With DFT-r2SCAN, we obtain for NaScV2O6 in Pmc21 a lowest zone-centre optical mode frequency of -552 cm-1 and a maximum phonon frequency ω_max at the Gamma point (no NAC) of 599 cm-1.
Calculations on Mg4(BH4)(BO3)2F in P2 with r²SCAN+rVV10 yield a lowest zone-centre optical mode frequency of 33 cm-1 and a highest Γ-point phonon frequency including LO–TO splitting of 2469 cm-1.